adsorbate-free Ru (0001) facet, surface Ru atom (bonded to 9 Ru, and to C and Hf of the adsorbate; 0.1 Å above the adsorbate-free surface's top heavy atom) beside reacted HfCp2Me2 (split into C11H13Hf (on Ru) and CH3 (on Ru)), coverage 0.99 per nm² | r2SCAN on r2SCAN+rVV10 geometries (remark: other products may be lower) | atoms-in-molecules (AIM) charge on Ru in the ground state: -0.11 e | atoms-in-molecules (AIM) charge on Ru with the core vacancy present and its charge counted: -0.38 e